Simulation summary

HSE06 gives a regular Si-O bond near the interface of HfO2 on Si(001) (0.4 Å into the Si from interface 1, the upper (001) face of Si against HfO2, total charge 0, reaction: Si-O + H2 → Si-H + H-O) (remark: one path at one site in one model; not checked against measurements) a forward barrier height of 2.13 eV, an E_TS − E_FS of 0.17 eV and a reaction energy of 1.96 eV.